Computed values

With DFT (PBEsol), we obtain for a neutral tin vacancy defect (Vac(Sn)) in a sheet of SnTeS4 (pure-element reservoirs, 36-atom supercell) a formation energy of 4.85 eV.